DFT results

r2SCAN predicts that Y at the Σ5 (210)[001] symmetric tilt grain boundary in bcc Mo (one solute atom per 0.89 nm²) (remark: this method missed its lab check) has a segregation energy at the most stable site, relative to a substitutional site in bulk Mo (negative = favorable segregation) of -1.54 eV.